First-principles data

1. 4H-SiC (P63mc, No. 186), substitutional iridium on the silicon site, 4H polytype, charge -1, spin 1, on the hexagonal site of Si, about Cs symmetry, nucleus: Si with 4 C at 1.84 to 1.89 Å, 3.12 Å from the atom with the most spin: r2SCAN on HSE06 geometries (remark: the ground state is unsure; the isotropic part lacks core polarization) A_iso(²⁹Si) -11.8 MHz, anisotropic ²⁹Si hyperfine constant b (A∥ = a + 2b) -0.81 MHz
2. hafnon (HfSiO4), substitutional antimony on the hafnium site, charge -2, spin 1/2, about D2d symmetry, nucleus: Si with 4 O at 1.61 to 1.63 Å, 3.66 Å from the atom with the most spin, mean of 4 alike: DD-PBE0 on HSE06 geometries (remark: this charge is never the stable one; the isotropic part lacks core polarization) A_iso(²⁹Si) 1.42 MHz, anisotropic ²⁹Si hyperfine constant b (A∥ = a + 2b) -0.20 MHz
3. zinc-blende SiGe, pair made of oxygen in an interstitial position and substitutional phosphorus on the germanium site, an ordered alloy, charge 0, spin 1/2, about Cs symmetry, nucleus: Si with 1 P at 2.31 Å and 3 Ge at 2.39 to 2.41 Å, 2.31 Å from the atom with the most spin: DD-PBE0 on HSE06 geometries (remark: this charge is never the stable one; probably depends on the cell's size; sensitive to the k-mesh; the isotropic part lacks core polarization) A_iso(²⁹Si) -26.2 MHz, anisotropic ²⁹Si hyperfine constant b (A∥ = a + 2b) -3.11 MHz
4. diamond cubic Si, pair made of substitutional zinc and substitutional selenium, charge +1, spin 1/2, about Cs symmetry, nucleus: Si with 4 Si at 2.35 to 2.36 Å, 3.8 Å from the atom with the most spin, mean of 2 alike, the higher in isotropic coupling's size of 2 such: PBEsol on HSE06 geometries (remark: probably depends on the cell's size; the isotropic part lacks core polarization) A_iso(²⁹Si) -4.49 MHz, anisotropic ²⁹Si hyperfine constant b (A∥ = a + 2b) -2.45 MHz